- gas-phase dissociation CrO2Et2 → CrO2Et + C2H5: PBE0-D3(BJ)//ωB97X-D3(BJ) (remark: not checked against measurements; the double hybrid and the other functionals disagree) bond dissociation energy at 0 K 1.76 eV
- Ni2Si (Pnma), He trapped at a vacancy of Si: PBEsol on rescaled r2SCAN geometries (remark: not checked against measurements) log10 of the vacancy concentration per host atom required to trap 50% of the He at 100 °C -37.2, log10 of the vacancy concentration per host atom required to trap 50% of the He at 400 °C -21.0, log10 of the vacancy concentration per host atom required to trap 50% of the He at 800 °C -13.5
- InGaZnO₄ (No. 10), Os incorporated on the Ga sublattice, Ga and Zn ordered in rows, charge 0, spin 3/2, about Cs symmetry, nucleus: O with 1 Ga at 1.84 Å, 1 Os at 1.96 Å and 1 Zn at 2.03 Å, 1.96 Å from the atom with the most spin, mean of 2 alike: HSE06 isotropic hyperfine interaction with the oxygen-17 nucleus -13.0 MHz, anisotropic ¹⁷O hyperfine coupling constant b (A∥ = a + 2b) 3.43 MHz, C_Q(¹⁷O) 4.63 MHz, nuclear quadrupole coupling asymmetry η 0.60, spin-up minus spin-down electron count in the atom's Voronoi cell 0.178 electrons, l = 0 projected spin population in the atom's PAW sphere 0.005 electrons
- amorphous Al2O3 on amorphous InGa3Zn2O8, O vacancy (charge +2; 0.2 Å into the amorphous InGa3Zn2O8 from the interface; nearest its centre are O at 1.9 Å, O at 2.2 Å and Al at 2.2 Å) in a stack: PBEsol on HSE06 geometries (remark: atoms' shifts narrowly missed their lab check; one small model of the interface; includes a wider rearrangement of the stack) O 1s ΔBE due to the defect (initial state, single atom, r = 2.6 Å from the defect centre) 0.16 eV, Zn 2p ΔBE due to the defect (initial state, single atom, r = 2.8 Å from the defect centre) 1.38 eV, Al 2p ΔBE due to the defect (initial state, single atom, r = 2.9 Å from the defect centre) 0.09 eV, O 1s ΔBE due to the defect (initial state, single atom, r = 2.9 Å from the defect centre) 0.35 eV, O 1s ΔBE due to the defect (initial state, single atom, r = 3.1 Å from the defect centre) -0.22 eV, defect-induced chemical shift of the oxygen 1s binding energy (initial state, one atom, lower-valued of 2 environments at 3.2 Å from the defect centre) 0.15 eV
- h-BN (P63/mmc), O on N's site next to a vacancy of B, at the measured lattice, charge 0, spin 1, about C2v symmetry, nucleus: B with 3 N at 1.44 to 1.45 Å, 3.7 Å from the atom with the most spin, mean of 2 alike, the lower in isotropic coupling's size of 2 such: HSE06 (remark: in a test radical the isotropic part was over 25% off the all-electron value) isotropic component of the boron-11 hyperfine interaction 4.57 MHz, A_dip(¹¹B) (A∥ = A_iso + 2A_dip) 0.75 MHz
- InP (F-43m) with 6.25% of the In atoms replaced by Hg (1.2×10²¹ cm⁻³), ordered doping with neutral centers, lattice parameters constrained to undoped r2SCAN+rVV10 values, excluding spin-orbit coupling: LAK on r2SCAN geometries (remark: not checked against measurements) E_V − E_F (undoped host with the same number of holes in jellium) 0.256 eV
- 3C-SiC, C-on-Si antisite neighboring a C-on-Si antisite, lowest formation energy configuration for each q: r²SCAN (remark: not checked against measurements) ΔV_rel (q = +1, E_F = E_V) -15.4 Å3, relaxation volume (charge state +1, electron reservoir at the CBM) -15.9 Å3, lowest (most negative or least positive) strain derivative of the formation energy among defect orientations, (001) biaxial tension, charge state +1, Fermi level at the valence band maximum 254 meV/%, (dE_f/dε_∥)_max over orientations, (001) biaxial strain, tension positive, q = +1, E_F = E_VBM 316 meV/%, dE_f/dε for uniaxial stress ∥ [110] (ε > 0 in tension, q = +1, E_F = E_VBM, min. over orientations) 73 meV/%, strain coefficient of the formation energy (tension positive) for uniaxial loading along [110] with free lateral relaxation, most positive over orientations, charge +1, Fermi level at E_V 217 meV/%
- diamond cubic Si, substitutional Sn dopant neighboring a substitutional S dopant, charge +1, spin 1/2, about C3v symmetry, nucleus: Si with 4 Si at 2.35 to 2.36 Å, 8.12 Å from the atom with the most spin, mean of 3 alike: PBEsol on HSE06 geometries (remark: probably depends on the cell's size; the isotropic part lacks core polarization) ²⁹Si isotropic hyperfine coupling constant -11.4 MHz, anisotropic part b of the silicon-29 hyperfine interaction (where A∥ = a + 2b) -0.23 MHz
- aqueous Si-O scission with H₃PO₄ as the etching species (SiH₂(GeH₃)-OH cluster for SiGe), explicit solvation by 3 extra waters, 1 molar etchant, direct channel, not via an adduct: PBE0-D3(BJ)/SMD//B3LYP-D4 (remark: this method missed its lab check) Gibbs energy change ΔG for forming the prereaction complex from the separated reactants at 25 °C 19.8 kJ/mol, G(TS) − G(separated reactants) at 25 °C for forming Si-O, breaking Si-O and transferring 3 H 63.4 kJ/mol, ΔG of the product complex vs. separated reactants (25 °C) 1.9 kJ/mol
- monolayer SiGeSeTe in the SnS structure (Si, Te above, Ge, Se below), uniform polarization switching, lattice not relaxed, at the highest-energy point of the path: r2SCAN+rVV10 (remark: not checked against measurements) Ge-Te bond length (5-coordinated Ge) 2.68 Å, minimum bond length d(Ge–Se) for Ge in 5-fold coordination 2.74 Å, longest Ge-Se distance for 5-coordinate Ge 3.19 Å, Si-Se bond length (5-coordinated Si) 2.37 Å, minimum bond length d(Si–Te) for Si in 5-fold coordination 2.86 Å, longest Si-Te distance for 5-coordinate Si 3.10 Å
- gas-phase reaction GaHF₂ + H₂ → GaH₂F + HF: CCSD(T)//ωB97X-D3(BJ) reaction enthalpy ΔH_r (298 K) 76.4 kJ/mol
- amorphous Ga-Zn oxide (Ga:Zn = 1:2), Zn atom (with a share of the trapped electrons; neighbours O at 1.99, 2.02 and 2.03 Å; nearest metal Zn at 2.61 Å; 1.51 Å from the defect) at an O vacancy (charge 0; the missing O was bonded to 4 Zn; nearest metals Zn at 1.5 Å, Zn at 1.6 Å, Zn at 1.9 Å, Zn at 2.2 Å and Zn at 3.1 Å): r²SCAN (remark: a learned potential made the glass) additional s electron count in the atom's sphere compared with its defect-free value 0.05
- hydroxylated (0001) surface of hexagonal La₂O₃ with 10.0 OH groups per nm², C atom (in C4H12N2Ti; bonded to 3 H and N; one of 4 alike) of the adsorbed product of the step O-H* + O-Ti(NMe2)3* → (O)2Ti(NMe2)2* + HNMe2 (earlier: Ti(NMe2)4 binds at O-H and loses NMe2 as HNMe2), at a coverage of 0.83/nm²: HSE06 ΔSCF on r2SCAN+rVV10 geometries (remark: its lab check passed, but had no case like this; one of several forms of this termination; the surface is metastable, as it has a lower form; the product may have lower forms; a little less sure, as it converged slowly) BE(C 1s) relative to E_vac of the surface prior to adsorption (single-line experimental calibration) 289.81 eV
- gas-phase oxidative addition Pt(acac)2 + CH3CH2I → Pt(C2H5)(acac)2I, acac: acetylacetonate: ωB97X-D3(BJ) Hirshfeld charge of Pt in the first reactant 0.34 e, d(C–I) of the reacting bond in the second reactant 2.13 Å, second-reactant Mayer bond order for the C–I bond that undergoes reaction 1.03, Hirshfeld charge of the reacting C atom in the second reactant -0.08 e
- bare Ru(10-10), ordered monolayer of the thiol C4H10S (R-SH → RS* + ½ H2, R = butyl), 4.36 molecules per nm², 1 per cell: BEEF-vdW on rev-vdW-DF2 geometries (remark: this kind of calculation missed its lab check; such changes were mostly too negative) work function shift relative to the uncoated surface -0.93 eV
- Ru(CO)2 adsorbed on Al/Ru-terminated RuAl(110): rev-vdW-DF2 closest Ru(ads)–Al(surf) contact 2.45 Å, shortest bond between an Ru atom of the adsorbate and an Ru atom of the surface 2.76 Å, closest C(ads)–Ru(surf) contact 1.97 Å, closest C(ads)–Al(surf) contact 2.32 Å, closest O(ads)–Ru(surf) contact 2.24 Å, longest Ru-C bond length in the adsorbate 2.41 Å
- reaction of F⁻ with Si(OH)₃-CH₂F in water that breaks the Si-C bond (cluster model of an as-made or post-plasma low-k film), 3 extra explicit H2O, [etchant] = 1 M, associative pathway: PBE0-D3(BJ)/SMD//B3LYP-D4 (remark: this method missed its lab check) ΔG‡ at 25 °C (maximum rise in G from the reactants or any prior minimum) 134.2 kJ/mol, per-bond log10 TST rate (rate in s⁻¹) for 1 M etchant at T = 25 °C -10.7
- alpha-Al₂O₃ (No. 167), Rh interstitial defect, charge 0, spin 1/2, about C1 symmetry, nucleus: O with 4 Al at 1.91 to 2.06 Å and 1 Rh at 2.26 Å, 2.26 Å from the atom with the most spin: HSE06 oxygen-17 hyperfine interaction tensor eigenvalue closest to zero -49.2 MHz, ¹⁷O HFC principal value A_ii (second largest in magnitude) -49.3 MHz, largest-magnitude principal value of the ¹⁷O hyperfine tensor -76.5 MHz, core-polarization contribution to the ¹⁷O isotropic hyperfine coupling constant 6.30 MHz
- rhombohedral YOF (R-3m), Sc on Y's site: r²SCAN (remark: this charge state isn't settled) d_NN(Sc–O) at q = -3 2.04 Å, scandium displacement from the lattice site in the -3 charge state 0.17 Å
- gas-phase ligand-exchange reaction SiCl₂(CH₂CH₃)₂ + Zn(C₂H₅)₂ → SiCl(CH₂CH₃)₃ + Zn(C₂H₅)Cl: ωB97X-D3(BJ) entropy of reaction at 298 K and 1 bar -6.2 J/(mol K), reaction zero-point energy change ΔE_ZPE 3.2 kJ/mol
- scission of surface-bound CNH₂ into surface-bound NH₂ and a carbon adatom on the Al termination of Ni₂Al₃(101̄1): r2SCAN+rVV10//rev-vdW-DF2 (remark: not checked against measurements) energy of reaction with all species adsorbed separately -1.71 eV
- Ag at the Mo(110)/TiN(111) coincidence interface with N-terminated TiN, areal solute density 1/0.98 nm⁻², commensurate 14:13 surface cells, θ = 0.8°, ε(TiN) = 0.2%, -2.7%: r²SCAN (remark: this method missed its lab check; an idealized interface, with no sites tried inside the TiN; the fracture surfaces are metastable) change in ideal work of separation per segregant atom, Rice-Wang thermodynamic model, segregant on the Mo fracture surface (negative if embrittling) -1.84 eV, solute-induced change in work of separation, with the solute on the Mo side after fracture -0.30 J/m²
- SiO₂ glass with six Si atoms per OH group (represented by Si₃₆O₇₅H₆), reaction Si-O + HBr → Si-Br + H-O of one molecule with one Si-O bond, one bond chosen for product stability, 1.61 Å long, coordination 4 O at the attacked Si and 2 Si at the leaving O, angle at that O 141°: PBE0-D3(BJ) on r2SCAN+rVV10 geometries (remark: not checked against measurements; the glass is a bond-switching model) pre-reactive complex energy relative to the separated reactants (free molecule and empty glass) -0.17 eV
- low-cristobalite SiO₂(101) (single-silanol coverage: 4.9 nm⁻²), band of the Hf-O stretch of OH bonded to Hf (one mode per cell) at the reacting site before the step O-HfCl2(OH)* + H2O → O-HfCl(OH)2* + HCl (earlier: HfCl4 binds at O-H and loses Cl as HCl, then H2O replaces the grafted group's Cl with OH, releasing HCl), computational cell 1.6 nm² in area: PBEsol (remark: such values missed their lab check in r2SCAN+rVV10; less sure, as it couples to atoms that were held) ν̃_harm 561 cm-1
- amorphous mixed oxide of indium, gallium and zinc in the atomic proportions 4:1:1, O atom (bonded to 3 In and 1 Zn at 2.02 to 2.25 Å), non-defective cell, melt-quench realization 5: LAK on r2SCAN geometries (remark: such values missed their lab check; a learned potential made the glass) ¹⁷O quadrupole coupling constant (C_Q) -1.52 MHz
- clean (101̄0) facet of AlN, ordered monolayer of the carboxylic acid C9H18O2 (R-COOH → RCOO* + H*, R = octyl, H* on a surface anion), surface density 3.24 molecules per nm², 1 in each cell: rev-vdW-DF2 tail gauche bond count 0 per cell, average number of bonds formed with the substrate 2 per molecule, average length of the bonds between the molecule's oxygen and surface aluminum 1.88 Å
- elementary step CH₃CH₂C* → CH₃CHC* + H* on the Al/Cu-terminated θ-CuAl₂(101) surface: optB88-vdW//rev-vdW-DF2 (remark: the same calculation in rev-vdW-DF2 missed its lab check) activation energy from the adsorbed reactant 1.04 eV
- O vacancy with added 2 F near the interface of SiO2 on Si0.5Ge0.5(001) strained to Si, at a depth of 0.3 Å in the Si₀.₅Ge₀.₅ from interface 1: HSE06 (remark: one site in one model; this method missed its lab check) isotropic hyperfine coupling constant A_iso of the 73Ge nucleus with the most spin density, charge state +1 -114.6 MHz
- zinc-blende GaAs, Ga vacancy neighboring C incorporated on the As sublattice, spin-polarized, total moment 0 μB at charge state 0 and 1 μB at charge state -1, not the lowest-energy structure but a metastable one at charge state -1: HSE06 (remark: the same atoms are lower as another defect; the pair isn't bound at some charges; one vibration describes it poorly; such barriers missed their lab check, and real ones can be far lower) classical activation energy for electron capture at charge 0, from the CC diagram 0.04 eV, Marcus barrier height for electron trapping at the defect with charge 0 0.03 eV
- one F atom on free-standing monolayer h-BN with a 21.8° tilt boundary of pentagons and heptagons, with B-B bonds, the relaxed defect's two sides differ, and one is called the upper, at the transition state for passing through: r2SCAN+rVV10 (remark: bonds of the sheet break open) highest harmonic normal-mode frequency of the guest with all host atoms fixed 889 cm-1, 2nd highest harmonic vibrational frequency of the guest (sheet fixed) 550 cm-1, guest-only harmonic frequency, 3rd highest mode (sheet fixed, imaginary shown negative) -193 cm-1
- reaction Rh(cod)(Cp)* → Rh(cyclo[CH2CH2CHCHCH2CHCHCH])(Cp)* + H* on Rh(211) precovered with 7.9 NH per nm², 1.78 nm² cell, cod: 1,5-cyclooctadiene: harmonic transition-state theory on RPBE//rev-vdW-DF2 (remark: may be too fast, as any rise to the separated fragments isn't counted; the reactant is unbound in this method, so this means little) lg(k_fwd/s⁻¹) at 200 °C -3.0, lg(k_fwd/s⁻¹) at 300 °C -0.2, lg(k_fwd/s⁻¹) at 400 °C 1.7
- bare monoclinic HfO2(001), surface Hf atom (bonded to 5 O, and to Cl of the adsorbate; 0.9 Å below the adsorbate-free surface's top heavy atom) beside intact adsorbed Si2Cl6, coverage 0.95 per nm²: r2SCAN ΔSCF on r2SCAN+rVV10 geometries (remark: its lab check passed, but had no case like this; the surface is metastable, as it has a lower form; at best metastable, as a reacted form is lower; less sure for a transition metal in a compound) Hf 4f7/2 chemical shift referenced to the substrate's own Hf 4f7/2 line 0.15 eV, initial-state term of ΔE_B(Hf 4f7/2) relative to the substrate line 0.08 eV, relaxation contribution to the Hf 4f7/2 chemical shift with respect to the substrate peak 0.07 eV